Calculated properties

r2SCAN+D3(BJ)-ATM predicts that Sn substituting for Ga (site 3 of 7) in InGa7Te3Se5 [P3m1] (1 in 21) (remark: doubtful: it includes the strain energy of another functional's geometry) has a substitution energy of 1.5 eV.
PBEsol predicts that the N_B defect in GdRu₃B₂ [#191] (1/12 substitution) has a substitution energy of 0.8 eV.
AM05 gives the Au_Pt defect in SrMg₂PtSi [#107] (1/5 substitution) (remark: doubtful: it includes the strain energy of another functional's geometry) a substitution energy of 0.3 eV.
revTPSS predicts that the Ta_Pt defect in fluorite-type PtSn₂ [#225] (1/8 substitution) (remark: doubtful: it includes the strain energy of another functional's geometry) has a substitution energy of 2.8 eV.
PBEsol gives the Ge_Al defect (site 2 of 2) in D022 niobium trialuminide (1/27 substitution) a substitution energy of 0.4 eV.
MS-B86bl predicts that the Zn_Al defect (next to 2 As and 2 P) in Ga₃Al₄P₂As₅ [#119] (1/8 substitution) (remark: doubtful: it includes the strain energy of another functional's geometry) has a substitution energy of 1.5 eV.
MS-PBEl gives the Co_Zn defect in chalcopyrite zinc tin arsenide [#122] (1/10 substitution) (remark: doubtful: it includes the strain energy of another functional's geometry) a substitution energy of 0.7 eV.
r²SCAN predicts that Pb substituting for Bi in Cu2BiO4 [C2/c] (1 in 4) has a substitution energy of 0.7 eV.
rev-vdW-DF2 predicts that the Hf_Zr defect in ZrInSeS [#160] (1/7 substitution) (remark: doubtful: it includes the strain energy of another functional's geometry) has a substitution energy of 0.0 eV.
PBEsol predicts that Ta substituting for Sn in CaSnO3 [Pnma] (1 in 8) has a substitution energy of -3.4 eV.
r2SCAN+SOC gives the Au_Mo defect in A15 Mo₃Ge (1/24 substitution) (remark: doubtful: it includes the strain energy of another functional's geometry) a substitution energy of 2.6 eV.
TM predicts that the Fe_Ir defect (site 2 of 2) in RuIr₃ [#139] (1/24 substitution) (remark: doubtful: it includes the strain energy of another functional's geometry) has a substitution energy of 0.1 eV.
r²SCAN gives the Pd_Ir defect (next to 6 Gd and 3 In) in GdIrIn [#157] (1/9 substitution) a substitution energy of -0.4 eV.
HSE06 gives Pb substituting for Sn in Ca6Sn2O [Fm-3m] (1 in 8) a substitution energy of 0.2 eV.
N12 gives the Sr_La defect (12-fold site) in MgLaSn₂ [#121] (1/8 substitution) (remark: doubtful: it includes the strain energy of another functional's geometry) a substitution energy of 1.1 eV.
PBEsol predicts that the Sc_Be defect (site 2 of 2) in beryllium diphosphide (BeP₂) [#15] (1/8 substitution) (remark: doubtful) has a substitution energy of 0.9 eV.
HSE06 predicts that Ni substituting for Ag in Au6Ag [P4/mmm] (1 in 4) (remark: doubtful: it includes the strain energy of another functional's geometry) has a substitution energy of 0.6 eV.
HSE06 predicts that the B_C defect in Ge₅Si₂C [#35] (1/4 substitution) (remark: doubtful: it includes the strain energy of another functional's geometry) has a substitution energy of -1.2 eV.
vdW-DF-cx predicts that the Mo_Nb defect (site 2 of 2) in NbIr [#51] (1/12 substitution) (remark: doubtful: it includes the strain energy of another functional's geometry) has a substitution energy of 0.4 eV.
HSE06 gives the O_N defect (next to 6 Hf) in Hf₃ZrN₂ [#164] (1/12 substitution) a substitution energy of -1.4 eV.
r²SCAN predicts that the As_O defect (site 2 of 3) in n = 2 Ruddlesden–Popper Sr₃Ti₂O₇ (1/14 substitution) has a substitution energy of 6.4 eV.
r²SCAN predicts that the Ir_Pt defect (11-fold site) in Pt₅SnP [#123] (1/20 substitution) has a substitution energy of 0.1 eV.
BEEF-vdW gives Ta substituting for Ge in A15 Nb3Ge [Pm-3n] (1 in 8) (remark: doubtful: it includes the strain energy of another functional's geometry) a substitution energy of 0.4 eV.
PBEsol gives the Cd_Ga defect (next to 4 As) in Ga₈P₃As₃Sb₂ [#38] (1/16 substitution) a substitution energy of 0.7 eV.
r²SCAN predicts that the P_O defect in hafnium germanate (HfGeO₄) [#15] (1/16 substitution) (remark: doubtful) has a substitution energy of 7.7 eV.
SevenNet-l3i5 (machine-learned potential) gives Re substituting for W in WCrMn4 [F-43m] (1 in 4) a substitution energy of 0.2 eV.
PBEsol predicts that the Fe_Sn defect in strontium stannate (SrSnO₃) [#74] (1/6 substitution) has a substitution energy of 2.2 eV.
r2SCAN+D3(BJ) predicts that the Cu_Mg defect in MgZn₂O₃ [#20] (1/8 substitution) has a substitution energy of 5.1 eV.
r2SCAN+rVV10 predicts that the Hf_Bi defect in SrAgBiSe₃ [#11] (1/4 substitution) has a substitution energy of -2.0 eV.
r2SCAN+D3(BJ)+SOC predicts that the S_Se defect (site 5 of 7) in W₃MoSe₇Te [#6] (1/28 substitution) (remark: doubtful: it includes the strain energy of another functional's geometry) has a substitution energy of -0.5 eV.
HSE06 predicts that the In_Cd defect (site 1 of 3) in Cd₅S₃Se₂ [#5] (1/15 substitution) (remark: doubtful: it includes the strain energy of another functional's geometry) has a substitution energy of 1.1 eV.
r2SCAN+rVV10 predicts that the Cu_Pt defect in Y₂PtSi₃ [#191] (1/4 substitution) has a substitution energy of 1.9 eV.